## Cd4 S1 Se1 Sn4 Te6 [P-1]
PET-MAD-S 1.6 (machine-learned potential) results
bulk modulus: 46 GPa

## Al1 Cs1 Se2 [C2/c]
PBEsol results
bulk modulus: 15 GPa

## Cd1 Sn1 Te4 Zn2 [Ama2]
SevenNet-l3i5 (machine-learned potential) results
bulk modulus: 31 GPa

## Y3Ru2Pb [P4/mmm]
HSE06 results
bulk modulus: 89 GPa

## Ag2 Li1 Sb1 Se4 [I-42m]
PBEsol results
bulk modulus: 39 GPa

## zinc blende ZnPo
r2SCAN results
bulk modulus: 42 GPa

## B2 Ba1 Hf1 O6 [R-3]
PBEsol results
bulk modulus: 100 GPa

## O1 Sc3 Ti1 [Pm-3m]
PBEsol results
remark: not the ground state
bulk modulus: 95 GPa

## H1 I2 Lu1 [P6_3/mmc]
PET-OMat-S+D3(BJ) (machine-learned potential) results
bulk modulus: 33 GPa

## AlPbSb [P-3m1]
MACE-MPA-0 (machine-learned potential) results
remark: doubtful: it relaxed to a cell whose proportions differ from the given one's by over 8%
bulk modulus: 41 GPa

## N1 Si1 Y3 [Pm-3m]
SevenNet-l3i5 (machine-learned potential) results
bulk modulus: 72 GPa

## Cd4 Hg1 S6 Zn1 [P1]
SevenNet-0+D3(BJ) (machine-learned potential) results
bulk modulus: 60 GPa

## Ru4 Ta3 Zn1 [R-3m], at the lattice parameters of V3Ru4Zn
PET-OMat-S (machine-learned potential) results
bulk modulus: 411 GPa

## Ni [R-3m]
r2SCAN results
bulk modulus: 215 GPa
experiment: Ni (fcc, Fm-3m): bulk modulus = 180 GPa

## Ca1 H2 S2 [P-3m1]
LDA results
bulk modulus: 26 GPa

## Ba2UCrO6 [Fm-3m]
PBEsol results
bulk modulus: 155 GPa